Simulation summary

* MgO (Fm-3m), Mn on Mg's site, charge +2, 3 unpaired electrons: GGA-PBEsol on-site IFC of Mn (isotropic) 25.8 eV/Å²